{"formula": "trigonal As2 Mg2 Sr1", "sg": "P-3m1", "xc": "r²SCAN, without spin-orbit coupling, averaged at 300 K, over all directions", "mean hole mass [mₑ]": 0.64}
{"formula": "rhombohedral magnesium cyanamide (MgCN2)", "sg": "R-3m", "xc": "r²SCAN+rVV10, without spin-orbit coupling, averaged at 300 K, over all directions", "mean hole mass [mₑ]": 1.56}
{"formula": "AuInO2", "sg": "R-3m", "xc": "r²SCAN, averaged at 300 K, over all directions", "mean hole mass [mₑ]": 0.66}
{"formula": "cubic As4 Si3", "sg": "P-43m", "xc": "r²SCAN+rVV10, averaged at 300 K", "mean hole mass [mₑ]": 0.36}
{"formula": "Gd2Mo3O12", "sg": "C2/c", "xc": "r²SCAN+U+rVV10, without spin-orbit coupling, averaged at 300 K, over all directions", "mean hole mass [mₑ]": 8.89}